[DFT (PBEsol)] PtPdSi2 (Pmn21) (remark: without LO-TO splitting): ω_max(Γ) = 401 1/cm
[Stillinger-Weber (force field)] CdHgZnTe3 (Imm2) (remark: without LO-TO splitting): ω_max(Γ) = 258 1/cm
[PET-OMat-S (machine-learned potential)] PtPd3Ni2Si3 (Amm2) (remark: without LO-TO splitting): ω_max(Γ) = 383 1/cm
[DFT (PBEsol)] tetragonal In2Ga3PAs4 (I-4m2, No. 119) (remark: without LO-TO splitting): ω_max(Γ) = 325 1/cm
[PET-OMAD-S (machine-learned potential)] monoclinic Bi3Sb (Cm, No. 8) (remark: without LO-TO splitting): ω_max(Γ) = 121 1/cm
[DFT (PBEsol)] rhombohedral Mn2SeTe (R3m, No. 160) (remark: not the ground state; without LO-TO splitting): ω_max(Γ) = 224 1/cm
[MACE-MPA-0 (machine-learned potential)] HfNiGeSi (Pmn21) (remark: without LO-TO splitting): ω_max(Γ) = 306 1/cm
[DFT (PBEsol)] trigonal HgZn2Te3 (P3m1, No. 156) (remark: without LO-TO splitting): ω_max(Γ) = 184 1/cm
[DFT (PBEsol)] orthorhombic VWSi4 (Cmmm, No. 65) (remark: without LO-TO splitting): ω_max(Γ) = 432 1/cm
[DFT (PBEsol)] hexagonal TaNbN2 (P-6m2, No. 187) (remark: without LO-TO splitting): ω_max(Γ) = 619 1/cm
[PET-OMAD-S (machine-learned potential)] Pb4SnSeTe4 (R3m) (remark: without LO-TO splitting): ω_max(Γ) = 137 1/cm
[DFT (PBEsol)] Hg2Zn3S4Se (Imm2) (remark: without LO-TO splitting): ω_max(Γ) = 305 1/cm